{"formula": "amorphous-phase Ga2O3", "case": "Ga atom (bonded to 4 O; 3.47 Å from the defect) at an O vacancy (charge +2; the missing O was bonded to 2 Ga; nearest metals Ga at 2.4 Å, Ga at 2.7 Å, Ga at 3.0 Å, Ga at 3.3 Å and Ga at 3.5 Å)", "xc": "LAK on r2SCAN geometries", "remark": "such values missed their lab check; a learned potential made the glass", "⁷¹Ga NMR quadrupolar coupling parameter C_Q [MHz]": -12.7}